{"compound": "wurtzite GaN", "space_group": "P63mc", "system": "Si on Ga's site next to a vacancy of Ga, charge 0, spin 1, about C1 symmetry, nucleus: Ga with 4 N at 1.93 to 1.95 Å, 1.93 Å from the atom with the most spin", "method": "PBEsol on HSE06 geometries", "remark": "the ground state is unsure", "nuclear quadrupole coupling constant (NQCC) of gallium-69 [MHz]": 7.08, "Voronoi spin population of the atom [electrons]": 0.002}